Computed values

HSE gives Ge16SnSe15 (Cm, no. 8) a computed largest Eg near the Fermi energy of 0.370 eV and a computed HOMO-LUMO energy gap ΔEHL of 0.370 eV.

PBE0 gives substitutional titanium on the zirconium site in HfZr2Se6 (P-31m, no. 162) (sublattice concentration 1/6) a computed largest Eg near the Fermi energy of 1.581 eV and a computed HOMO-LUMO energy gap ΔEHL of 1.581 eV.

rVV10 predicts that a neutral aluminum monovacancy (12-fold site) in TiRhAl5 (P4/mmm, no. 123) (calculated in a cell of 28 atoms) has a mean density of states in a window of roughly ±0.4 eV centred on EF of 0.394 states/eV per atom.

PBEsol+DMFT gives a neutral zirconium monovacancy in HfZrFe4 (F-43m, no. 216) (calculated in a cell of 24 atoms) a largest paramagnetic-state d-shell local moment at long times of 1.203 μ_B and a max. instantaneous d moment of 2.131 μ_B.